First-principles data

Q: What does r²SCAN give for ordered SrZr0.5Ti0.5B2O6 in R-3?
A: The shear modulus is 51 GPa and the Young's modulus is 133 GPa.

Q: What does r²SCAN give for BeB2S4 in I-42m?
A: The shear modulus is 78.4 GPa and the Young's modulus is 187 GPa.

Task: estimate the PBEsol result for Tm2Au2In in P42/mnm.
Answer: shear modulus 38 GPa and Young's modulus 102 GPa

Q: What does r2SCAN+D4 give for GeS in C2/m?
A: The shear modulus is 19 GPa and the Young's modulus is 46 GPa.

Q: What does r²SCAN give for ZrTi4N4 in I4/m?
A: The shear modulus is 141 GPa and the Young's modulus is 354 GPa.

Task: estimate the r²SCAN result for MnFeNi6 in Fm-3m.
Answer: shear modulus 106 GPa and Young's modulus 271 GPa

Q: What does r²SCAN give for FePd3 in I4/mmm?
A: The shear modulus is 61 GPa and the Young's modulus is 166 GPa.

Q: What does r²SCAN give for LiScPtSi in F-43m?
A: The shear modulus is 69 GPa and the Young's modulus is 175 GPa.

Task: estimate the r²SCAN result for BaB4O7 in P21212.
Answer: shear modulus 128 GPa and Young's modulus 306 GPa

Q: What does r²SCAN give for Bi7Pt10O24 in P1?
A: The shear modulus is 48 GPa and the Young's modulus is 128 GPa.

Task: estimate the r²SCAN result for orthorhombic LaTaO4.
Answer: shear modulus 71.7 GPa and Young's modulus 184 GPa

Task: estimate the r²SCAN result for BaMoO4 in I41/amd.
Answer: shear modulus 13 GPa and Young's modulus 37 GPa

Task: estimate the r²SCAN result for Gd3Y13O24 in P1.
Answer: shear modulus 65 GPa and Young's modulus 169 GPa

Task: estimate the r2SCAN+rVV10 result for Mn2ZnAl6Sb6Te3 in R3.
Answer: shear modulus 25 GPa and Young's modulus 65 GPa

Task: estimate the r²SCAN result for RbCo5S8 in C2/m.
Answer: shear modulus 47 GPa and Young's modulus 118 GPa

Task: estimate the r²SCAN result for NaAl2TaN4 in R-3m.
Answer: shear modulus 106 GPa and Young's modulus 261 GPa